DFT results

When TaNbN2 (space group P-6m2) (P-6m2 order with 25% unlike pairs) is calculated with r2SCAN (remark: doubtful: it includes the strain energy of another functional's geometry), the relative energy taking the P-3m1 atomic ordering with 25% unlike-species pairs as zero is 0.407 meV atom⁻¹. When ZrMoN2 (space group P-3m1) (P-3m1 order with 62% unlike pairs) is calculated with optB88-vdW (remark: doubtful: it includes the strain energy of another functional's geometry), the relative energy taking the P-3m1 atomic ordering with 25% unlike-species pairs as zero is -45.88 meV atom⁻¹.